Computed values

Within r2SCAN, ErYAl (Pnma) is found to have a bulk modulus of 59 GPa. Within r²SCAN+rVV10, CrB-type LaGa (Cmcm) is found to have an elongation of the equilibrium shape of 1.07, a flatness of the equilibrium shape of 1.356, a share of the equilibrium shape on its main form of face of 42 %, a mean surface energy of the equilibrium shape of 0.92 J/m², a formation energy of a 5 nm particle of -0.472 eV per atom and a sphericity of the equilibrium shape of 0.89. Ti2CH (R-3m) was studied in r2SCAN, where its density equals 4.55 g/cm³, its energy above competing phases equals 39 meV/atom, its cohesive energy equals 5.60 eV/atom and its states at Fermi level equals 0.56 per eV per atom. Mg2Ni4C (I41/amd) was studied in PBEsol, where its net magnetic moment equals 0.0 μB per atom. Within r2SCAN, FeAg (P4/mmm) is found to have a net magnetic moment of 1.5 μB per atom. Tl6WO12 (R-3) was studied in HSE06, where its least vertical distance from the electrons' band to the next, near its edge, in HSE06, up to 5 eV equals 2.73 eV. The (110) face of Hg3BeTe4 (I-42m) was studied in r²SCAN+rVV10, where its surface energy equals 0.3 J/m². ZnAl2GeN4 (Pmn21) was studied in r2SCAN, where its formation energy equals -1.0 eV per atom. Within r2SCAN, the (001) surface of NbPd6Cd (P4/mmm) is found to have a surface energy of 1.4 J/m². Within BEEF-vdW, interstitial N in Ti6Ni7Ga16 (Fm-3m) is found to have a change of the cell's net moment with one N atom added of 0.00 μB. Within G₀W₀@r²SCAN (with r²SCAN's spin-orbit coupling added), ScSb15O24 (Pm) is found to have a theoretical least direct gap by G0W0 with spin-orbit coupling of 4.00 eV and a theoretical excess of the least direct gap over the band gap by G0W0 with spin-orbit coupling of 0.07 eV. Within r²SCAN+rVV10, the (331) face of pyrochlore yttrium hafnate is found to have a surface energy of 1.5 J/m².